{"formula": "V_O + N near the interface of a-SiO2 on a-InGaZnO4", "case": "0.8 Å into the amorphous InGaZnO4 from interface 1", "xc": "r²SCAN", "remark": "one site in one model; shallow levels aren't counted; includes a wider rearrangement of the stack; a more oxidized form may be more stable", "preferred charge state for a Fermi level at the valence band top of amorphous InGaZnO4 [e]": 5}